Computed values

compound & symmetry & method & result \\
\hline
Al2 Cu1 Pt9 & P4/mmm, no. 123 & r²SCAN & stiffness matrix element C$_{11}$ 324 GPa; stiffness matrix element C$_{12}$ 209 GPa; stiffness matrix element C$_{13}$ 205 GPa; stiffness matrix element C$_{33}$ 329 GPa; stiffness matrix element C$_{44}$ 109 GPa; stiffness matrix element C$_{66}$ 110 GPa \\
Na3 Te4 U1 & P2/c, no. 13 & r2SCAN+rVV10 & size of the spin moment per uranium atom with spin-orbit interaction included 1.52 Bohr magnetons \\
Np1 O8 Pd1 Sc2 & Cmmm, no. 65 & r²SCAN & formation energy -2.7 eV per atom \\
Bi1 Te1 U1 & P4/nmm, no. 129 & r2SCAN+rVV10 & C$_{abs}$/V of a small sphere in water (400–700 nm) 15 μm²/μm³; C$_{abs}$/V of a small sphere in water (700–1350 nm) 7.6 μm²/μm³ \\
NaAuCl6 & C2/m & r2SCAN+rVV10 & m$_h$* (∥ b) 1.4 m_0; a-axis hole effective mass 3.7 m_0 \\
Ni2PtSn6 & P-31m & r²SCAN & reflectivity (450 nm) 65 %; reflectivity (550 nm) 65 %; reflectivity (633 nm) 64 %; reflectivity (650 nm) 65 % \\
Hf3ZrNb8 & R3m & r²SCAN & mean atoms-in-molecules (AIM) charge on Hf 1.06 e; mean atoms-in-molecules (AIM) charge on Zr 1.15 e; mean atoms-in-molecules (AIM) charge on Nb -0.54 e \\
HfZr2 & Cmcm & r²SCAN & real dielectric function ε$_1$(633 nm) -0.61; ε$_2$ at 633 nm 28 \\
lapieite (CuNiSbS$_3$) & - & r²SCAN & energy separation between the two highest valence bands 0.00 eV \\
InZr3F15 & R-3c & r²SCAN & in-plane (ab) hole effective mass 18 m_0; hole effective mass along the c axis 28 m_0 \\
Ag1 Pu1 S4 Y1 & Imma, no. 74 & r2SCAN+rVV10 & formation energy -1.6 eV per atom \\
UAs & Pm-3m & r²SCAN & interband contribution to ε$_2$ at 0.5 eV 32; interband contribution to ε$_2$ at 0.75 eV 22; interband contribution to ε$_2$ at 1 eV 22; interband contribution to ε$_2$ at 1.25 eV 22; interband contribution to ε$_2$ at 1.5 eV 22; interband contribution to ε$_2$ at 2 eV 22 \\